Calculated properties

When C14H28CoN2O12 (space group P-1) is calculated with r2SCAN+U+rVV10, the C44 is 3.6 GPa, the C55 is 12.1 GPa, the C66 is 3.5 GPa, the C14 is -1.0 GPa, the C15 is 2.0 GPa and the C16 is 2.5 GPa.
When K8(H6TeO6)(P8O24)·2H2O (space group P-1) is calculated with r2SCAN, the C24 is 0.1 GPa, the C25 is 0.1 GPa, the C26 is 5.3 GPa, the C34 is -4.9 GPa, the C35 is -2.8 GPa and the C36 is -1.2 GPa.
We ran r2SCAN on CaSn5 (space group P6/mmm) and found that its C11 is 67.9 GPa, its C12 is 61.6 GPa, its C13 is 20.0 GPa, its C33 is 95.8 GPa and its C44 is 13.3 GPa.
When Mg2In (space group P-62m) is calculated with r2SCAN, the C11 is 61.5 GPa, the C12 is 43.2 GPa, the C13 is 39.0 GPa, the C33 is 52.0 GPa and the C44 is 13.5 GPa.
We ran r2SCAN on Y4Mg3Ir (space group P4/mmm) and found that its C11 is 92.9 GPa, its C12 is 41.1 GPa, its C13 is 46.6 GPa, its C33 is 52.8 GPa, its C44 is 40.1 GPa and its C66 is 34.1 GPa.
We ran r2SCAN on Au3Zn (space group Cmce) and found that its C11 is 189 GPa, its C12 is 131 GPa, its C13 is 130 GPa, its C22 is 183 GPa, its C23 is 113 GPa and its C33 is 186 GPa.
When Mn3CrSe6 (space group R3) is calculated with r2SCAN, the C15 is 2.8 GPa.
When wurtz-kesterite Ag2FeSiS4 is calculated with r2SCAN, the C44 is 16.1 GPa, the C55 is 18.0 GPa, the C66 is 14.9 GPa, the C15 is 1.7 GPa, the C25 is 0.1 GPa and the C35 is 1.6 GPa.
We ran r2SCAN on Y6SnGe2S3 (space group C2/m) and found that its C44 is 61.2 GPa, its C55 is 35.9 GPa, its C66 is 36.1 GPa, its C15 is 7.9 GPa, its C25 is -4.0 GPa and its C35 is -11.0 GPa.
When C9H14AgN3O5 (space group P-1) is calculated with r2SCAN+rVV10, the C11 is 53.2 GPa, the C12 is 12.2 GPa, the C13 is 11.9 GPa, the C22 is 22.0 GPa, the C23 is 15.7 GPa and the C33 is 28.5 GPa.
When alpha-strontium metasilicate (space group C2/c) is calculated with r2SCAN, the C11 is 116 GPa, the C12 is 45.9 GPa, the C13 is 63.0 GPa, the C22 is 115 GPa, the C23 is 65.1 GPa and the C33 is 157 GPa.
We ran r2SCAN on Sc8CN3S4 (space group R-3m) and found that its C11 is 280 GPa, its C12 is 77.1 GPa, its C13 is 77.5 GPa, its C33 is 268 GPa, its C44 is 112 GPa and its C14 is -11.4 GPa.